First-principles data

## MgAlCH (P4/mmm), +0.75% uniaxial deformation along [110]
SevenNet-0 (machine-learned potential) results
remark: doubtful: it relaxed to a cell whose proportions differ from the given one's by over 8%
softest optical mode frequency at q = 0 (negative if unstable): 180.6 cm^-1

## Co2Ni2GeSi3 (Pm)
GFN1-xTB (tight binding) results
softest optical mode frequency at q = 0 (negative if unstable): 103.5 cm^-1